Simulation summary

| Compound | Symmetry | Case | Theory | Remark | Result |
|---|---|---|---|---|---|
| the reaction H2O2* → OOH* + H* on Ir(111) precovered with 7.8 Cl per nm² | - | 1.03 nm² cell | rev-vdW-DF2 | this method missed its lab check on clean surfaces' barriers; the layer rearranges into a higher form than its reference, and a lower one may exist; the search may have missed a lower arrangement of the layer; a reactant or product has no intact minimum | transition-state energy relative to the adsorbed reactant 0.98 eV; transition-state energy referenced to the vapor-phase reactant 0.38 eV; transition-state destabilization relative to the clean surface, both energies referenced to the gas (positive = less stable) 0.48 eV |
| the reaction Ta(NH3)Cp(CO)2* → Ta(NH2)Cp(CO)2* + H* on N-terminated ε-TaN(10-11) | - | - | harmonic transition-state theory on RPBE//rev-vdW-DF2 | a bond is so stretched that an adsorbate may be little more than its pieces; a pose with a barely broken bond is lower | log₁₀ of the forward rate constant kf (s⁻¹) at 200 °C 4.9; log₁₀ of the forward rate constant kf (s⁻¹) at 300 °C 6.3; log₁₀ of the forward rate constant kf (s⁻¹) at 400 °C 7.2 |
| amorphous HfO2 with a surface OH density of 6.7 nm⁻² | - | band of the torsion of OH bonded to Hf (one mode per cell) at the reacting site before the step O-H* + MoO2Cl2 → O-MoO2Cl* + HCl, 1.2 nm² surface cell | DFT (PBEsol) | such values missed their lab check in r2SCAN+rVV10; one small patch, and a learned potential made the glass | harmonic vibrational frequency 706 1/cm |
| bare hexagonal La2O3(0001) | - | surface O atom (bonded to 4 La; 1.0 Å below the adsorbate-free surface's top heavy atom) beside reacted acetylacetone (enol) (split into C5H7O2 (on La) and H (on O)), coverage 0.83 per nm² | r2SCAN ΔSCF on r2SCAN+rVV10 geometries | its lab check passed, but had no case like this; the substrate's O line converged slowly; other products may be lower; a little less sure, as it converged slowly | oxygen 1s core-electron binding energy shift (ΔCEBE) from the same level in the substrate -0.14 eV; ΔBE_final(O 1s) vs. substrate peak 0.13 eV |
| amorphous 10:1:1 indium-gallium-zinc oxide | - | O atom (bonded to 3 In at 2.06 to 2.12 Å) (the higher in coupling of 2 such), defect-free, melt-quenched sample 6 | r2SCAN with semicore states | such values missed their lab check; a learned potential made the glass | nuclear quadrupole coupling constant C_Q of ¹⁷O 4.80 MHz |
| amorphous GeO2 | - | one H2 molecule | rev-vdW-DF2 on r2SCAN+rVV10 geometries | not checked against measurements; a learned potential made the glass | solution energy E_sol at the lowest-energy site (gas-phase reference, negative = bound, median over 5 simulation cells) -0.13 eV |
| bare Rh(111) | - | band of the Rh-C stretch of C bonded to Ni, O and Rh (mixed with the skeletal bend at Ni bonded to three C and three Rh; one mode per cell) at the reacting site after the step Ni(CO)4 → Ni(CO)3* + CO*, 1.0 nm² cell | rev-vdW-DF2 | the product may have lower forms | mean bond length ⟨r⟩ of the stretching bonds 1.943 Å |
| adsorbate-free (111) surface of CoSi2 with Si/Co/Si as its top three atomic layers | - | surface Co atom (bonded to 7 Si, and to Br and Ti of the adsorbate; 0.3 Å below the adsorbate-free surface's top heavy atom) beside reacted TiBr4 (split into Br3Ti (on Co and Si) and Br (on Co and Si)), surface coverage 0.91 nm⁻² | PBEsol ΔSCF on r2SCAN+rVV10 geometries | its lab check passed, but had no case like this; its calibration, in a metal, may not carry over; other products may be lower | Co 2p3/2 core-level binding energy relative to EF (calibrated against one experimental peak) 778.49 eV |
| the second intermediate in the aqueous cleavage of the Si-N bond of SiF3-NHCH3 (a cluster model of SiCN) by water | - | 3 further explicit waters, in pure water, associative path; at this point: adduct | ωB97M-V/SMD//B3LYP-D4 | - | Wiberg bond order (WBO) of the silicon–nitrogen bond to the leaving group 0.74; IAO net charge q(Si) of the central atom 1.96 e; leaving N atom charge (IAO) -0.86 e; Si-O Wiberg bond order (new bond) 0.65 |
| zinc blende InP | - | Be–Se defect pair (Be_In–Se_P), charge 0, C3v symmetry, local vibrational mode: the 2nd highest of 4 | DFT (r2SCAN) | may lie within the host's longitudinal optical band | KE(defect Be)/KE(mode) 0.39; squared amplitude of the normalized mass-weighted eigenvector on a P atom 2.23 Å from the defect Be, largest of 3 such values 0.14; 2nd largest fractional contribution to the mode kinetic energy among the 3 P neighbours 2.23 Å away from the Be of the defect 0.14; 3rd highest kinetic energy distribution (KED) fraction among the 3 phosphorus atoms 2.23 Å from the defect's beryllium 0.13; angle of the mode eigenvector to a ⟨111⟩ axis at the defect's beryllium atom 0 degrees |
| PdSi | Pnma, no. 62 | freestanding [010]-oriented nanowire, 0.57 nm in diameter,, 6-atom Pd3Si3 repeat unit, axial transport at 300 K | PBEsol on rescaled r2SCAN geometries | not checked against measurements; gapped, so only thermal carriers conduct and the value is very unsure | ballistic Landauer conductance 1.34 G₀; Sharvin conductance per unit area 0.409 ×10¹⁵ S/m²; ballistic conductance per area normalized to the bulk value 0.820; conductivity relative to bulk at the same constant relaxation time 0.378 |
| bare Cu2O(111) | - | F atom (in C2F3O2; bonded to C; one of 3 alike) of reacted CF3COOH (split into C2F3O2 (on Cu) and H (on O)), coverage 0.81 per nm² | r2SCAN+rVV10 | another termination may be more stable; the surface is metastable, as it has a lower form; includes a rearrangement of the slab; other products may be lower | fluorine–carbon bond length 1.34 Å; perpendicular height above the outermost heavy atom of the adsorbate-free substrate 3.8 Å |
| Ga-Zn-O in the amorphous phase (Ga:Zn at. ratio 5:1) | - | Zn atom (bonded to 5 O; 3.30 Å from the defect) at an O vacancy (charge 0; the missing O was bonded to 3 Ga; nearest metals Ga at 1.2 Å, Ga at 1.7 Å, Ga at 2.6 Å, Ga at 3.1 Å and Ga at 3.1 Å) | HSE06 on r2SCAN geometries | such values missed their lab check; a learned potential made the glass; includes a lasting rearrangement of the glass; the sign means little, as η is near 1 | ⁶⁷Zn quadrupolar coupling constant C_Q 12.3 MHz |
| SiH3N(CH3)2* → SiH2N(CH3)2* + H* on Ni/Si-terminated NiSi(111) with 3.5 preadsorbed N(CH3)2 per nm² | - | supercell area of 1.16 nm² | harmonic transition-state theory on RPBE//rev-vdW-DF2 | the barrier may be far too high, as the path may not begin at the reactant's lowest pose; getting through the layer probably has a higher barrier; may be too fast, as any rise to the separated fragments isn't counted | log10(reaction probability per collision from the gas) at 300 °C, site blocking by the layer ignored -22.3 |
| low-density amorphous form of SiO2 | - | reaction Si-O + NH3 → Si-NH2 + H-O of one molecule with one Si-O bond, attack on Si bonded to 4 O, cleaving one typical 1.63 Å bond to O that bridges 2 Si at 136° | r2SCAN+rVV10 | the glass is a bond-switching model | change in zero-point energy on forming the prereaction complex from the gas-phase molecule and the empty glass 0.15 eV; zero-point energy correction to the transition-state energy relative to the free gas and the empty glass 0.08 eV; reaction-energy zero-point correction ΔZPE (free gas and pristine glass as reference) 0.09 eV |
| Ga-Zn-O in the amorphous phase (Ga:Zn at. ratio 1:5) | - | O atom (bonded to 4 Zn; 2.94 Å from the defect) at an O vacancy holding one H (charge -1; as H on metal; the missing O was bonded to 4 Zn; nearest metals Zn at 1.6 Å, Zn at 1.8 Å, Zn at 2.1 Å, Zn at 2.3 Å and Zn at 3.1 Å) | LAK on r2SCAN geometries | such values missed their lab check; a learned potential made the glass; it may ionize in a larger cell; metals trap two of the electrons, and in HSE06 such forms are almost never as stable as charge +1 | nuclear quadrupole coupling constant C_Q of ¹⁷O 2.56 MHz |
| WO3 | P21/c, no. 14 | Rh at the W position | DD-RSH-CAM | a further charge may be stable | highest stable charge q 2 e; lowest stable charge state -3 e |
| reaction Hf(NH2)(Cp)* + H* → Hf(NH2)* + CpH* on Hf/N-terminated HfN(100) | - | - | harmonic transition-state theory on rev-vdW-DF2 | this method missed its lab check on barriers; close to its periodic image, so may depend on the cell's size; a lower minimum lies just before the saddle; only an estimate, as no saddle converged | log10 k_fwd (s⁻¹ per site, unit coverages) at 200 °C -10.4; log10 k_fwd (s⁻¹ per site, unit coverages) at 300 °C -6.4; log10 k_fwd (s⁻¹ per site, unit coverages) at 400 °C -3.6 |
| N-decorated O vacancy near the interface of amorphous Al2O3 on amorphous InGaZnO4 | - | z = 1.5 Å into amorphous InGaZnO4, with z = 0 at interface 1 | hybrid DFT (HSE06) | one site in one model; a metastable level; the glass itself may hold the carrier; the defect moves or rebonds away from this site; a nearby site is lower; a lower state of another sort isn't counted; includes a wider rearrangement of the stack; this method missed its lab check | Et − Ev (+4/+3), a-InGaZnO4 2.26 eV |
| an O vacancy near the interface of SiO2 on Si0.75Ge0.25(001) strained to Si | - | 5.7 Å into the amorphous SiO2 from interface 1, total charge 0, reaction: Si-Si + NH3 → Si-NH2 + H-Si | RPBE | one path at one site in one model; an end point may not be fully relaxed; may include a change elsewhere in the stack; not checked against measurements | energy of the initial state with respect to the neutral site plus free NH3 0.21 eV; energy of the transition state with respect to the neutral site plus free NH3 2.04 eV; EFS relative to neutral site + NH3(g) -0.01 eV |
| β-Si3N4 | - | C–vacancy defect pair (C_Si–V_N), N site type: 3 × Si at mean 1.74 Å, spin polarization 0 μB at q = -1 and 1 μB at q = -2, metastable minimum used for q = -2 | DFT (r2SCAN) | such values missed their lab check | E_rel (q = -1, from the q = -2 geometry) 0.94 eV; SHR in charge state -1, from the geometry of charge state -2 20; effective vibrational energy ħΩ of the charge -1 state along the -1/-2 configuration coordinate 41 meV; E_rel (q = -2, from the q = -1 geometry) 0.77 eV; SHR in charge state -2, from the geometry of charge state -1 17; effective vibrational energy ħΩ of the charge -2 state along the -1/-2 configuration coordinate 37 meV |
| H adsorbed on clean GaAs(110), coverage 11.8 nm⁻² | - | removal of one surface atom as AsH3(g), 1.35 nm² supercell | rev-vdW-DF2//r2SCAN+rVV10 | not checked against measurements; a rebuilt layer, which a real surface needn't reach; an upper bound | lowest removal energy found among the sites, with any ligands supplied by the surface 1.27 eV |
| P-doped silica glass (PSG, atomic P/Si = 1/8, Si32P4O74 supercell) | - | reaction Si-O + CH3OH → Si-OCH3 + H-O of one molecule with one Si-O bond, single representative site in the absence of the molecule, bond length 1.62 Å, bond angle 131° at O, nearest neighbors 4 O for the attacked Si and 2 Si for the leaving O | r2SCAN+rVV10 | the glass is a bond-switching model | net Bader charge of the silicon atom under attack 3.26 e; atoms-in-molecules (AIM) net charge of the leaving oxygen -1.62 e |
| free-standing (100) slab of polar orthorhombic (Pca21) ZrO2 with 6 cation layers | - | polar axis c, 1×2 cell, bare, 1 Ge for Zr per 51 Å² cell, dopants in the outermost cation layer | r2SCAN+rVV10 | not checked against measurements | average bond-vector distortion on doping, cation layer 1 counted from the dopant side 0.22 Å; average bond-vector distortion on doping, cation layer 2 counted from the dopant side 0.15 Å; average bond-vector distortion on doping, cation layer 3 counted from the dopant side 0.04 Å; average bond-vector distortion on doping, cation layer 4 counted from the dopant side 0.02 Å; average bond-vector distortion on doping, cation layer 5 counted from the dopant side 0.01 Å; average bond-vector distortion on doping, cation layer 6 counted from the dopant side 0.01 Å |
| substitutional Cl on the O site in amorphous In-Ga-O (In:Ga = 1:1) | - | where the host O had bonds of 1.83 Å to Ga and 2.09 and 2.10 Å to In, Fermi level at the bottom of the conduction band, with respect to 1/2 Cl2 and 1/2 O2 | HISS | a learned potential made the glass; not checked against measurements; one site in one model; includes a lasting rearrangement of the glass | E_f (q = +1) 1.84 eV |
| (2×1)-reconstructed Si0.5Ge0.5(100) surface with each dimer atom terminated by one hydrogen atom | - | etch step (*GeH)(*Si)2SiH + H(g) → (*Si)2SiH2 + *GeH• (H• breaking the Si-Ge dimer bond, from the Si side), at a site with one Si that starts bonded to H at 1.49, Si at 2.35, Si at 2.36 and Ge at 2.46 Å, whose 2.46 Å bond breaks, 1.22 nm² cell | rev-vdW-DF2//r2SCAN+rVV10 | not checked against measurements; one random arrangement of the alloy | E(product) − E(separated reactants) -1.56 eV |
| Si–O bond cleavage in the silicon oxynitride cluster model Si(NH2)2(OH)-OSiH3 by H2PO4⁻ in aqueous solution | - | plus 3 explicit H2O, etchant conc. 1 M, proceeding associatively | ωB97M-V/C-PCM//B3LYP-D4 | this method missed its lab check; the change with temperature is unreliable; probably overstates the barrier, as another protonated group would leave first | log10 of the Eyring rate constant per bond (s⁻¹) at 80 °C and 1 M etchant 3.5; log10 of the Eyring rate constant per bond (s⁻¹) at 160 °C and 1 M etchant 4.6 |
| F-terminated bixbyite In2O3(111) (3.4 F nm⁻²) | - | ligand transfer F* + Al(CH3)3 → CH3* + AlF(CH3)2, which hands CH3 to a top In atom (originally bonded to 3 O and 3 F; already with 1 CH3 in place of as many F), 1.78 nm² supercell | r2SCAN+rVV10 | the reagent may bind far more strongly at the surface's O | zero-point energy contribution to the adsorption energy prior to reaction 0.02 eV |
| reaction 6 MoF5(g) → Mo(s) + 5 MoF6(g) | - | - | r2SCAN+rVV10//rev-vdW-DF2 | this method missed its lab check, putting depositions too far uphill | electronic reaction energy ΔEr -2.60 eV; Gibbs reaction energy at 200 °C, all gases at 1 bar each -0.38 eV; Gibbs reaction energy at 300 °C, all gases at 1 bar each 0.06 eV; Gibbs reaction energy at 400 °C, all gases at 1 bar each 0.50 eV |
| second intermediate in the aqueous oxidation of the Si-Ge bond of Si(OH)2-Ge on an edge of a ten-atom cage cut from silicon and capped with H, as on a (100) face, with Si elsewhere (a cluster model of SiGe) by H2O2 | - | 3 further explicit waters, etchant at 1 mol/L, multistep oxidation; at this point: adduct | ωB97M-V/SMD//B3LYP-D4 | - | Wiberg bond order (WBO) of the silicon–germanium bond to the leaving group 0.87; IAO net charge q(Si) of the central atom 1.13 e; leaving Ge atom charge (IAO) -0.14 e |
| near-interface V_Ga, fully strained (pseudomorphic) Al0.25Ga0.75N on GaN(0001) | - | 6.1 Å into the Al0.25Ga0.75N from interface 2, the N face, (000-1), of GaN against Al0.25Ga0.75N, at a site bonded to 4 N, Fermi level at the VBM of GaN, against α-Ga | DFT (r2SCAN) | one site in one model; a broken-symmetry spin state; not checked against measurements | E_f (q = +1) 7.51 eV |
| gaseous GeCp(OH) | - | name: (cyclopentadienyl)(hydroxo)germanium | G0W0@ωB97X-D3(BJ)//ωB97X-D3(BJ) | not checked against measurements | binding energy of occupied level 11, counted from the highest, with levels of like energy grouped 22.5 eV; binding energy of occupied level 12, counted from the highest, with levels of like energy grouped 26.9 eV; binding energy of occupied level 13, counted from the highest, with levels of like energy grouped 30.0 eV |